Task: estimate the DD-PBE0 on HSE06 geometries result for a substitutional titanium impurity at the gallium site (Ti_Ga) in zinc-blende gallium(III) phosphide (charge 0, spin 1/2, about D2 symmetry, nucleus: Ga with 4 P at 2.36 Å, 3.87 Å from the atom with the most spin, mean of 4 alike) (remark: the isotropic part lacks core polarization).
Answer: isotropic hf interaction constant a of ⁶⁹Ga 67.4 MHz and axial hyperfine coupling constant b of ⁶⁹Ga (with A∥ = a + 2b) 1.94 MHz

Q: What does HSE06 ΔSCF on r²SCAN+rVV10 geometries give for a surface Al atom (bonded to 3 O, and to F of the adsorbate; 0.2 Å below the adsorbate-free surface's top heavy atom) beside intact adsorbed WF6 on bare, unpassivated amorphous Al2O3 (areal coverage of 0.90 per square nanometer) (remark: its lab check passed, but had no case like this; one small patch, and a learned potential made the glass; partly dissociated, with a bond stretched by over 18%; its calibration, in a metal, may not carry over; at best metastable, as a reacted form is lower)?
A: The EB(Al 2p3/2) (adsorbate-free surface E_vac = 0, calibrated to one experimental line) is 80.44 eV.

Q: What does rev-vdW-DF2 give for the reaction SiHCl3* → SiHCl2* + Cl* on Si-terminated IrSi(011) (axes b < a < c) precovered with 7.6 Si per nm² (lateral cell area: 1.57 nm²) (remark: this method missed its lab check on clean surfaces' barriers; the surface itself rearranges; a pose with a barely broken bond is lower; an adsorbed state may be short-lived; the saddle is mainly another motion than the bond's breaking)?
A: The reverse activation energy relative to the separately adsorbed products is 1.35 eV.

Task: estimate the r²SCAN+rVV10 result for single-layer Ga2O3 with an α-In2Se3-type structure (in a form that is polar, but stacked as AbBaC, on the polar form's lattice) (remark: not checked against measurements).
Answer: ΔE_tot w.r.t. the polar polymorph 2.28 meV per 5-atom cell

Task: estimate the optB86b-vdW on r²SCAN geometries result for a substitutional sodium impurity at the silicon site (Na_Si) in trinickel silicide in Pm-3m (remark: not checked against measurements).
Answer: defect formation energy of dissolved Na, chemical potentials fixed by bulk Na and bulk Si 3.90 eV

Task: estimate the G0W0@ωB97X-D3(BJ)//ωB97X-D3(BJ) result for gaseous ScCl2(OEt) (name: dichloro(ethoxo)scandium) (remark: not checked against measurements).
Answer: negative of the energy of occupied level 1 relative to vacuum, counted from the highest, degenerate levels grouped 11.0 eV, negative of the energy of occupied level 2 relative to vacuum, counted from the highest, degenerate levels grouped 11.4 eV, negative of the energy of occupied level 3 relative to vacuum, counted from the highest, degenerate levels grouped 11.6 eV, negative of the energy of occupied level 4 relative to vacuum, counted from the highest, degenerate levels grouped 11.7 eV, negative of the energy of occupied level 5 relative to vacuum, counted from the highest, degenerate levels grouped 12.3 eV and negative of the energy of occupied level 6 relative to vacuum, counted from the highest, degenerate levels grouped 12.6 eV

Q: What does HSE06 on r²SCAN geometries give for an O atom (bonded to 3 Ga at 1.86 to 1.89 Å) in amorphous In-Ga-O with In:Ga = 1:5 (quenched sample no. 5, free of defects) (remark: such values missed their lab check; a learned potential made the glass)?
A: The ¹⁷O quadrupole coupling C_Q (eQV_zz/h) is 5.63 MHz.

Task: estimate the DFT (r2SCAN) result for an In atom (bonded to 5 O; to 6 O without the defect; 2.48 Å from the defect) at an O vacancy (charge 0; the missing O was bonded to 1 In and 3 Ga; nearest metals Ga at 1.5 Å, Ga at 2.0 Å, Ga at 2.4 Å, In at 2.5 Å and Ga at 3.2 Å) in non-crystalline In–Ga–Zn oxide with [In]:[Ga]:[Zn] = 1:4:1 (remark: not checked against measurements; a learned potential made the glass; with the core hole its sign may differ).
Answer: initial-state indium 1s core-electron binding energy minus its mean value in the film without defects 0.24 eV and initial-state contribution to the In 1s binding energy shift, referenced to the same atom with no defect present 0.18 eV

Q: What does PBEsol on HSE06 geometries give for a substitutional zinc atom next to a chromium interstitial defect (Zn_Si–Cr_i) in diamond cubic silicon (charge +1, spin 3/2, about C3v symmetry, nucleus: Cr with 1 Zn at 2.45 Å and 9 Si at 2.57 to 2.87 Å, part of the defect and with the most spin) (remark: not checked against measurements; may be spin-contaminated)?
A: The ⁵³Cr quadrupole coupling constant is 4.11 MHz.

Q: What does DFT-PBEsol give for the band of the Hf-N stretch of N bonded to two C and Hf (mixed with the N-C stretch of CH2 bonded to C and N; the lower in wavenumber of 2 such; one mode per cell) at the reacting site after the step Ge-H* + Hf(NEtMe)4 → Ge-Hf(NEtMe)3* + HNEtMe on Ge(100)-(2×1), with one H on each dimer atom (1.3 nm² cell) (remark: not checked against measurements; the product may have lower forms)?
A: The IR intensity per cell from the dynamic dipole normal to the surface is 0.0 km/mol.

Task: estimate the RPBE on rescaled rev-vdW-DF2 geometries result for atomic boron incorporated interstitially just below the (111)-oriented Mo surface (1.9 boron atoms per nm², in the most stable of the sites lying up to 2.15 Å under the surface) (remark: the same calculation in rev-vdW-DF2 missed its lab check on pure metals; a host atom moved far off its site).
Answer: B absorption energy E_abs referenced to gas-phase BH3 − 3/2 H2 (negative values are exothermic) -0.06 eV and energy referenced to boron adsorbed on the surface 0.81 eV

Q: What does DFT (r2SCAN) give for an In atom (with a share of the trapped electrons; neighbours O at 2.13, 2.19 and 2.40 Å; nearest metal In at 3.12 Å; 4.07 Å from the defect) at an O vacancy holding one H (charge -1; as H on metal; the missing O was bonded to 4 In; nearest metals In at 2.0 Å, In at 2.2 Å, In at 2.4 Å, In at 2.6 Å and Ga at 3.4 Å) in amorphous In-Ga-O with In:Ga = 2:1 (remark: such values missed their lab check, which had only other elements; a learned potential made the glass; it may ionize in a larger cell; metals trap two of the electrons, and in HSE06 such forms are almost never as stable as charge +1; includes a lasting rearrangement of the glass)?
A: The quadrupole coupling constant C_Q of ¹¹⁵In is 260 MHz and the asymmetry parameter η of the electric field gradient tensor is 0.69.

Task: estimate the HISS result for Ti_Ga + H near the interface of amorphous HfO2 on amorphous InGaZnO4 (at a depth of 2.9 Å in amorphous InGaZnO4 from interface 1) (remark: one site in one model; not checked against measurements).
Answer: reaction energy for defect passivation using H2 molecules as source or sink of atoms, Fermi level at the middle of the amorphous InGaZnO4 band gap (exothermic negative) -1.83 eV

Q: What does hybrid DFT (HSE06) give for a phosphorus interstitial defect (P_i) in GeAsSe in Pnna (remark: a lower state may be missing; the guest may have taken a host atom's site; this method missed its lab check)?
A: The transition level ε(2+/+) measured from the VBM is 0.47 eV.

Q: What does r²SCAN-D4//ωB97X-D3(BJ) give for the reactant complex of the gas-phase ligand exchange CoCl2 + SiH3N(CH3)2 → Co(N(CH3)2)Cl + SiH3Cl (quartet state) (remark: not checked against measurements)?
A: The enthalpy relative to the separated reactants at 298 K is -116.1 kJ/mol.

Task: estimate the transition-state theory on PBEsol with r²SCAN+rVV10's prefactor result for a single Al atom adsorbed on monolayer hexagonal BN (remark: the same calculation in r2SCAN+rVV10 missed its lab check on barriers; only a scale, as the barrier is under 3 kT).
Answer: surface-diffusion hop rate per path, lowest-barrier direction, 25 °C 1.6e+11 s⁻¹, surface-diffusion hop rate per path, lowest-barrier direction, 100 °C 2.4e+11 s⁻¹, surface-diffusion hop rate per path, lowest-barrier direction, 250 °C 3.9e+11 s⁻¹ and surface-diffusion hop rate per path, lowest-barrier direction, 400 °C 5e+11 s⁻¹

Q: What does harmonic transition-state theory on optB88-vdW//rev-vdW-DF2 give for the reaction O2* → 2 O* on Ru(10-15) precovered with 1.2 dmbd per nm² (1.69 nm² cell, dmbd: 2,3-dimethylbutadiene) (remark: the same calculation in rev-vdW-DF2 missed its lab check on clean surfaces' barriers; an adsorbed state may be short-lived; it may split as it lands)?
A: The decadic logarithm of the forward rate coefficient in s⁻¹ at 200 °C is 13.0, the decadic logarithm of the forward rate coefficient in s⁻¹ at 300 °C is 13.1 and the decadic logarithm of the forward rate coefficient in s⁻¹ at 400 °C is 13.1.

Q: What does HSE06 on r²SCAN+rVV10 geometries give for a (110) superlattice of rock-salt MgO and ZnO (2 and 1 cation planes in turn, stress-free) (remark: not checked against measurements)?
A: The energy with respect to 0.667 rock-salt MgO + 0.333 wurtzite ZnO is 80.7 meV per formula unit.

Q: What does LC-ωPBE-D3(BJ)/SMD//B3LYP-D4 give for acidic Ti–O hydrolysis (cluster: Ti(OH)3-OTi(OH)3, model for: TiO2, etchant: aq. H3O⁺) (without additional explicit water molecules, etchant 1 mol L⁻¹, hydrolysis route) (remark: this method missed its lab check; the metal has fewer neighbors than in many solids, so may react far more easily than its film; the metal may hold too few waters; with so few waters the barrier may be far off; ωB97M-V's barriers on metals are below measured ones; forms with a further bridge, which can be much lower, were left out)?
A: The effective activation Gibbs energy at 25 °C (maximum rise above the lowest preceding minimum, reactants included) is 48.2 kJ/mol and the log10 of the per-bond transition state theory rate in s⁻¹ at 25 °C in 1 M etchant is 4.4.

Task: estimate the r²SCAN+rVV10 on rescaled r²SCAN geometries result for O at a vacancy trap on the P sublattice of molybdenum phosphide in P-6m2 (remark: not checked against measurements).
Answer: log10 of the vacancy concentration per host atom required to trap 50% of the O at 100 °C -38.4, log10 of the vacancy concentration per host atom required to trap 50% of the O at 400 °C -21.6 and log10 of the vacancy concentration per host atom required to trap 50% of the O at 800 °C -13.8

Task: estimate the DFT (r2SCAN) result for an O atom (bonded to 2 In and 2 Zn; 2.75 Å from the defect) at an O vacancy holding one H (charge -1; as H on metal; the missing O was bonded to 1 Ga and 2 Zn; nearest metals Zn at 1.4 Å, Ga at 1.8 Å, Zn at 2.0 Å, Zn at 3.4 Å and In at 3.6 Å) in amorphous In-Ga-Zn oxide (In:Ga:Zn = 1:1:4) (remark: not checked against measurements; a learned potential made the glass; it may ionize in a larger cell; metals trap two of the electrons, and in HSE06 such forms are almost never as stable as charge +1; without the cell's charged background, about 0.2 eV higher per unit of positive charge; with the core hole its sign may differ).
Answer: initial-state oxygen 1s core-electron binding energy minus its mean value in the film without defects 0.12 eV and initial-state contribution to the O 1s binding energy shift, referenced to the same atom with no defect present 0.00 eV

Task: estimate the ωB97X-D3(BJ) result for the gas-phase silylation Ru(MeCp)2 + SiH4 → Ru(MeCp)(SiH3) + MeCpH (MeCpH: 1-methylcyclopentadiene) (remark: an atom bridges the metal and another atom in the product).
Answer: Ru-Si bond length in the first product (bond formed by the reaction) 2.23 angstrom, Ru–Si Mayer bond order in the first product (new bond) 1.12 and Hirshfeld charge q(Ru) in the first product 0.19 e

Task: estimate the r²SCAN+rVV10 result for one NO molecule in amorphous TiSi2O6 (at one cell's bottleneck, in a ring of 2 Ti, 4 Si and 6 O atoms, centred 1.88 Å from the nearest atom of the undisturbed glass, closest contact N to O 2.46 Å) (remark: a learned potential made the glass; the search can miss sites where the gas takes an electron or reacts).
Answer: hopping distance for the barrier crossing 5.9 angstrom, maximum net displacement of a glass atom in the jump over the barrier 0.4 angstrom, migration energy Em for that individual jump from its shallower side, computed with coarser settings 0.28 eV and hopping barrier for that one jump from its deeper minimum, using coarser settings 1.03 eV

Q: What does DD-PBE0 on HSE06 geometries give for a substitutional lanthanum impurity at the zirconium site next to a hydrogen interstitial defect (La_Zr–H_i) in HZO in Pc (polar orthorhombic phase, Hf and Zr in alternate (001) planes, charge +1, spin 1/2, about C1 symmetry, nucleus: O with 1 O at 2.07 Å, 1 Hf at 2.08 Å, 1 Zr at 2.12 Å and 1 La at 2.31 Å, with the most spin) (remark: a lower, rearranged state exists)?
A: The ¹⁷O Fermi contact term is -56.0 MHz, the ¹⁷O anisotropic HFCC A_aniso (A∥ = A_iso + 2A_aniso) is -84.3 MHz, the oxygen-17 quadrupole coupling constant (QCC) is -8.65 MHz and the atomic spin population (Voronoi partitioning) is 0.511 electrons.

Q: What does PBEsol ΔSCF on r²SCAN geometries give for Bi on Hf's site in HfSiO4 in I41/amd (charge -1, atom: Hf with 8 O at 2.09 to 2.36 Å, 3.6 Å from the defect) (remark: such values missed their lab check, which had only other elements; the frozen core may make Hf's shifts 10 to 20% too large)?
A: The Hf 4f core-electron binding energy shift (ΔCEBE) relative to the pristine lattice is -0.35 eV.

Q: What does DFT (r2SCAN) give for a Zn atom (bonded to 5 O; 3.78 Å from the defect) at an O vacancy holding one H (charge -1; as H on metal; the missing O was bonded to 2 In and 2 Zn; nearest metals Zn at 2.1 Å, Zn at 2.2 Å, In at 2.5 Å, In at 2.5 Å and In at 3.2 Å) in amorphous In-Zn-O with In:Zn = 2:1 (remark: not checked against measurements; a learned potential made the glass; the structure isn't a minimum in HSE06; it may ionize in a larger cell; metals trap two of the electrons, and in HSE06 such forms are almost never as stable as charge +1; includes a lasting rearrangement of the glass; without the cell's charged background, about 0.2 eV higher per unit of positive charge; with the core hole its sign may differ)?
A: The initial-state zinc 1s core-electron binding energy minus its mean value in the film without defects is 0.15 eV and the initial-state contribution to the Zn 1s binding energy shift, referenced to the same atom with no defect present is 0.05 eV.

Task: estimate the r²SCAN molecular dynamics result for the recoil ejection of HfCl from the surface of monoclinic HfO2(-111), starting from the bare surface, with 2 Cl put in place of O at 0.8 per nm² (one trajectory at a recoil energy of 19.76 eV, collective outward-normal kick to HfCl including bridging ligands, 6 Hf-O and 1 Cl-Hf surface bonds, Hf 2.45 Å below the highest atom, 1.31 nm² cell, 0 K, departing species defined as the kicked atoms and any ligands hanging on them, excluding any that split off).
Answer: vertical rise of the escaping fragment at 115.48 fs 3.56 angstrom, vertical rise of the escaping fragment at 136.21 fs 4.01 angstrom, vertical rise of the escaping fragment at 161.86 fs 4.50 angstrom, vertical rise of the escaping fragment at 194.52 fs 5.04 angstrom, vertical rise of the escaping fragment at 226.91 fs 5.55 angstrom and vertical rise of the escaping fragment at 256.91 fs 6.04 angstrom

Task: estimate the RPBE on r²SCAN geometries result for vacancy-mediated gold diffusion in nickel disilicide in Fm-3m (replacing silicon, with a silicon-site vacancy as its partner) (remark: not checked against measurements).
Answer: Eb(solute–vacancy), with Eb > 0 for attraction -0.24 eV

Q: What does RPBE//r²SCAN+rVV10 give for the reaction In-O-H* + Ti(OMe)4 → In-O-Ti(OMe)3* + MeOH (next cycle's ligand exchange; following O-H* + InMe3 → O-InMe2* + CH4 and then O-InMe2* + H2O → O-InMe(OH)* + CH4 and then O-InMe(OH)* + H2O → O-In(OH)2* + CH4; the grafted In is bonded to one O and one OH of the surface) on (101) face of α-cristobalite (SiO2) bearing 4.9 single silanols (≡Si–OH) per square nanometre (lateral cell size 1.63 nm²) (remark: not checked against measurements; the starting surface has a lower form)?
A: The ΔE_ads of the pre-reaction complex (negative when bound) is -0.37 eV, the E_rxn (non-interacting reactants to non-interacting products) is 0.22 eV, the reaction energy from separated reactants to separated products at the most favorable site found is -0.37 eV, the ΔE (separated reactants → adsorbed products, before desorption) is 0.03 eV and the ΔE for desorption of the volatile product is 0.19 eV.

Q: What does ωB97X-D3(BJ) give for the gas-phase protolysis Pt(CH3O)(CH3)2Cp + CH3OH → Pt(CH3O)2(CH3)Cp + CH4?
A: The Pt-O bond length in the first product (bond formed by the reaction) is 1.98 angstrom, the Pt–O Mayer bond order in the first product (new bond) is 0.73, the Hirshfeld charge q(Pt) in the first product is 0.60 e, the interatomic distance R(H-C) of the newly created bond in the second product is 1.10 angstrom and the Mayer bond order of the new H-C bond in the second product is 1.00.

Task: estimate the DFT (r2SCAN) result for He at a vacancy trap on the N sublattice of dititanium nitride in P42/mnm (He coordinated by 4 Ti).
Answer: QTAIM atomic charge q(He) -0.20 e and helium atomic volume V from Bader partitioning 4.6 Å3

Q: What does r²SCAN+rVV10 give for the IrO2/o-Hf0.5Zr0.5O2/IrO2 stack in short circuit ((001)-oriented Pca2_1 film, O-terminated (100) electrodes) (8 cation planes thick, ordered alloy, rutile IrO2 strained to fit the film, abrupt single-domain model, polarization counted from cubic fluorite, with 1 O added for each outermost cation at its top interface, polarized away from the top interface, planes counted from the interface that the polarization points away from) (remark: not checked against measurements; the film became distorted at an interface)?
A: The plane-resolved DOS at E = EF in cation plane no. 1 is 0.030 per eV per cation, the plane-resolved DOS at E = EF in cation plane no. 2 is 0.0024 per eV per cation, the plane-resolved DOS at E = EF in cation plane no. 3 is 0.00026 per eV per cation, the plane-resolved DOS at E = EF in cation plane no. 4 is 2.1e-05 per eV per cation, the plane-resolved DOS at E = EF in cation plane no. 5 is 1.5e-05 per eV per cation and the plane-resolved DOS at E = EF in cation plane no. 6 is 0.00015 per eV per cation.